Calculated properties

compound & symmetry & method & result \\
\hline
ZnNiCd$_{2}$F$_{8}$ & Immm, no. 71 & DFT-PBEsol & density 5.230 g/cm³; mean distance to the nearest neighbour 2.038 Å; lattice constant a 6.559 Å; lattice constant b 6.948 Å; lattice constant c 6.980 Å; mean distance from the Ni site to its 6 nearest neighbours 2.017 Å \\
Pb$_{2}$PH & P3m1, no. 156 & PET-OMat-S (machine-learned potential) & volume 25.8 Å³/atom \\